First-principles data

compound, symmetry, theory, static dielectric constant
LiSi2N3, "Cmc21, orthorhombic", DFT (LDA), 8.6